{"compound": "Ti₃SnH", "space_group": "Pm3̄m", "system": "element: H", "method": "r2SCAN", "energy above rivals once emptied of H [meV per atom]": 41}
{"compound": "BaAuH₃", "space_group": "P4/mbm", "system": "element: H", "method": "r2SCAN", "energy above rivals once emptied of H [meV per atom]": 27}
{"compound": "Mn₃AlH", "space_group": "P4mm", "system": "element: H", "method": "r2SCAN", "energy above rivals once emptied of H [meV per atom]": 24}